Calculated properties

crystal & case & method & remark & result \\
\hline
CoSi2(001) film on Si0.5Ge0.5(001) substrate, Pt on the Co site at the interface & at a coverage of 1.62 × 10¹⁴ atoms cm⁻² & HSE06 & the contact is strongly strained; an idealized interface; the same calculation in r2SCAN failed its lab check & interfacial segregation energy relative to bulk CoSi2 0.23 eV \\
C49-TiSi2(010) contact on Si0.5Ge0.5(001) with Ga at the Ge or Si site of the interface & at a coverage of 1.62 × 10¹⁴ atoms cm⁻² & HSE06 & a nearly equal site gives another shift; an idealized interface; the same calculation in r2SCAN failed its lab check & interfacial segregation energy relative to bulk Si0.5Ge0.5 -0.93 eV; segregation energy from bulk C49-TiSi2 -0.39 eV; difference in impurity formation energy, bulk C49-TiSi2 minus bulk Si0.5Ge0.5 -0.55 eV; change in electron barrier height upon doping 0.27 eV \\
Pt(001) contact on GaAs(001) with As replaced by O at the interface & at a coverage of 0.78 × 10¹⁴ atoms cm⁻² & r2SCAN & the reference site may not be converged; an idealized interface; this method failed its lab check on Si and Ge & interfacial segregation energy relative to bulk GaAs -1.76 eV \\
W_Ti at the C49-TiSi2(010)/Si0.5Ge0.5(001) interface & at a coverage of 1.62 × 10¹⁴ atoms cm⁻² & r2SCAN & an idealized interface; this method failed its lab check & segregation energy from bulk C49-TiSi2 -0.87 eV; change in electron barrier height upon doping -0.04 eV \\
Sn in place of Ge at the interface of GaAs on Ge(110) & 1.46×10¹⁴ per cm² & r2SCAN & - & interface segregation energy E_seg with respect to bulk Ge -0.10 eV; change in ΔE_v and ΔE_c (GaAs − Ge) 0.01 eV \\
interfacial tin impurity on germanium lattice sites, NiGe(101) on Ge(111) & at a coverage of 1.79 × 10¹⁴ atoms cm⁻² & r2SCAN & an idealized interface; this method failed its lab check & interface segregation energy E_seg with respect to bulk Ge -0.53 eV; interfacial segregation energy relative to bulk NiGe -0.54 eV; E(impurity in NiGe) − E(impurity in Ge) 0.01 eV; change in electron barrier height upon doping -0.01 eV \\
ErAs(001)/GaAs(001) interface with As termination and C substituted for As & at a coverage of 1.56 × 10¹⁴ atoms cm⁻² & HSE06 & an idealized interface; the same calculation in r2SCAN failed its lab check on Si and Ge & interfacial segregation energy relative to bulk GaAs -0.27 eV; interfacial segregation energy relative to bulk ErAs -1.01 eV; energy of partitioning from GaAs into ErAs 0.74 eV \\
substitutional Mo on the Ti site at the TiC(111)/4H-SiC(000-1) interface & at a coverage of 0.76 × 10¹⁴ atoms cm⁻² & r2SCAN & an idealized interface; this method failed its lab check on Si and Ge & interfacial segregation energy relative to bulk TiC 0.16 eV; change in electron barrier height upon doping 0.05 eV \\
substitutional Sn on the Ga site at the Au(001)/β-Ga2O3(100) interface & at a coverage of 2.83 × 10¹⁴ atoms cm⁻² & HSE06 & a lone dopant may differ; an idealized interface; the same calculation in r2SCAN failed its lab check on Si and Ge & segregation energy E_seg from the β-Ga2O3 bulk to the interface -1.64 eV; change in electron barrier height upon doping 0.48 eV \\
Fe as an interstitial at the interface of SiO2 on Si(001), model with a dimer & 1.69×10¹⁴ per cm² & HSE06 & this method puts another site lower; an idealized interface; this method failed its lab check & interface segregation energy E_seg with respect to bulk Si 0.23 eV; electron potential energy step due to the dopant, SiO2 side minus Si side -0.09 eV \\
interfacial carbon impurity on germanium lattice sites, PdGe(001) on Ge(111) & at a coverage of 1.2 × 10¹⁴ atoms cm⁻² & r2SCAN & another sort of site lies lower; an idealized interface; this method failed its lab check & interface segregation energy E_seg with respect to bulk Ge -0.56 eV; interfacial segregation energy relative to bulk PdGe -2.03 eV; E(impurity in PdGe) − E(impurity in Ge) 1.46 eV \\
interfacial tin impurity on silicon lattice sites, TiSi(010) on Si(110) & at a coverage of 1.59 × 10¹⁴ atoms cm⁻² & HSE06 & the contact is strongly strained; an idealized interface; the same calculation in r2SCAN failed its lab check & interface segregation energy E_seg with respect to bulk Si -0.80 eV; interfacial segregation energy relative to bulk TiSi -2.40 eV; E(impurity in TiSi) − E(impurity in Si) 1.61 eV \\
N in place of Ge or Si at the interface of Si0.75Ge0.25 on Si(001) & 1.69×10¹⁴ per cm² & r2SCAN & another sort of site lies lower; the alloy is an ordered stand-in; a nearly equal site gives another shift & interface segregation energy E_seg with respect to bulk Si -0.13 eV; interfacial segregation energy relative to bulk Si0.75Ge0.25 -0.02 eV; E(impurity in Si0.75Ge0.25) − E(impurity in Si) -0.12 eV; change in ΔE_v and ΔE_c (Si0.75Ge0.25 − Si) 0.05 eV \\
Pt_Ni at the B-type NiSi2(111)/Si(111) interface & at a coverage of 0.49 × 10¹⁴ atoms cm⁻² & r2SCAN & an idealized interface; this method failed its lab check & interfacial segregation energy relative to bulk NiSi2 -0.22 eV; change in electron barrier height upon doping 0.00 eV \\
boron occupying Ge or Si lattice sites at the interface of germanium on (110)-oriented silicon & at a coverage of 1.59 × 10¹⁴ atoms cm⁻² & r2SCAN & - & interface segregation energy E_seg with respect to bulk Si -0.40 eV; interface segregation energy E_seg with respect to bulk Ge 0.13 eV; impurity energy in bulk germanium relative to bulk silicon -0.53 eV \\
NiSi(212) film on Si(001) substrate, Pt on the Ni site at the interface & at a coverage of 1.69 × 10¹⁴ atoms cm⁻² & HSE06 & the contact is strongly strained; an idealized interface; the same calculation in r2SCAN failed its lab check & interfacial segregation energy relative to bulk NiSi -0.21 eV \\
C in place of Si at the interface of TiSi(111) on Si(001) & 0.56×10¹⁴ per cm² & r2SCAN & another sort of site lies lower; an idealized interface; this method failed its lab check & interface segregation energy E_seg with respect to bulk Si -0.99 eV; interfacial segregation energy relative to bulk TiSi -1.60 eV; change in electron barrier height upon doping 0.01 eV \\
P in place of Ge at the interface of NiGe(010) on Ge(001) & 1.55×10¹⁴ per cm² & HSE06 & the reference site may not be converged; a lone dopant may differ; an idealized interface; the same calculation in r2SCAN failed its lab check & interface segregation energy E_seg with respect to bulk Ge -1.27 eV; interfacial segregation energy relative to bulk NiGe -0.28 eV; E(impurity in NiGe) − E(impurity in Ge) -0.99 eV \\
TiSi(101) film on Si(001) substrate, W on the Ti site at the interface & at a coverage of 0.84 × 10¹⁴ atoms cm⁻² & r2SCAN & an idealized interface; this method failed its lab check & interfacial segregation energy relative to bulk TiSi -0.12 eV; change in electron barrier height upon doping -0.04 eV \\
P-for-Si substitution at the graded interface of SiO2 with (001)-oriented Si & at a coverage of 1.69 × 10¹⁴ atoms cm⁻² & HSE06 & an idealized interface; this method failed its lab check & interface segregation energy E_seg with respect to bulk Si -0.16 eV \\
Te in place of P at the interface of TiN(001) on InP(001) & 1.43×10¹⁴ per cm² & HSE06 & the reference site may not be converged; a lone dopant may differ; an idealized interface; the same calculation in r2SCAN failed its lab check on Si and Ge & interfacial segregation energy relative to bulk InP -1.37 eV \\
sevenfold CoSi2(001)/Si(001) interface with Ge substituted for Si & at a coverage of 1.69 × 10¹⁴ atoms cm⁻² & r2SCAN & the contact is strongly strained; an idealized interface; this method failed its lab check & interface segregation energy E_seg with respect to bulk Si -0.02 eV; interfacial segregation energy relative to bulk CoSi2 -0.69 eV; E(impurity in CoSi2) − E(impurity in Si) 0.66 eV \\
N incorporated on the As sublattice at the AlAs-on-GaAs(001) interface & at a coverage of 1.56 × 10¹⁴ atoms cm⁻² & HSE06 & - & interfacial segregation energy relative to bulk GaAs -1.21 eV; interfacial segregation energy relative to bulk AlAs -0.02 eV; energy of partitioning from GaAs into AlAs -1.19 eV; change in the band discontinuities ΔE_v and ΔE_c (AlAs minus GaAs) 0.01 eV \\
N incorporated on the Sb sublattice at the InAs-on-GaSb(001) interface & at a coverage of 1.33 × 10¹⁴ atoms cm⁻² & HSE06 & - & interfacial segregation energy relative to bulk GaSb -0.27 eV; change in the band discontinuities ΔE_v and ΔE_c (InAs minus GaSb) 0.10 eV \\